Simulation summary

We ran r2SCAN on Ti5MnFe4 (P4/mmm, #123) and found that its nearest neighbours (Ti–Fe) is 2.53 Å and its nearest neighbours (Ti–Mn) is 2.56 Å.